{"formula": "ZnAl2Te4", "sg": "P-42m", "xc": "r²SCAN", "powder d_eff [pm/V]": 31.5, "largest second-harmonic generation d coefficient for all-parallel polarisations [pm/V]": 43.0, "Miller's ratio [pm/V]": 0.119}